First-principles data

Na2ZnGe2Se6 (space group Fmmm), point defect As_Se (2-fold site), sublattice concentration 1/24; HSE06; lattice constant a 11.22 Å; b 11.21 Å; unit cell dimension c 18.97 Å; average bond length at the dopant site (2 nearest neighbors) 2.443 Å; volume change per atom 0.192 %
TaWSe4 (space group P-6m2); r2SCAN+rVV10; lattice constant a 3.382 Å; unit cell dimension c 13.06 Å
RuCo2Al3 (space group P4/mmm); r2SCAN; lattice constant a 2.887 Å; unit cell dimension c 8.638 Å
InPS3Se (space group P1), point defect Te_S (site 2 of 3), sublattice concentration 1/18; HSE06; lattice constant a 5.849 Å; b 5.997 Å; unit cell dimension c 6.198 Å; avg. dopant–NN distance 2.433 Å; volume change per atom 2.084 %
CaNbIr2Al (space group I-4m2); r2SCAN; lattice constant a 4.167 Å; unit cell dimension c 11.11 Å
VNbO4 (space group Cm); PBEsol; lattice constant a 12.24 Å; b 3.897 Å; unit cell dimension c 6.544 Å
CuInHfSe4 (space group Imma), point defect Zn_Cu, sublattice concentration 1/4; r2SCAN; lattice constant a 7.635 Å; b 7.812 Å; unit cell dimension c 11.23 Å; average bond length at the dopant site (4 nearest neighbors) 2.474 Å; volume change per atom 0.626 %
ScCu4In (space group F-43m); r2SCAN; lattice constant a 7.015 Å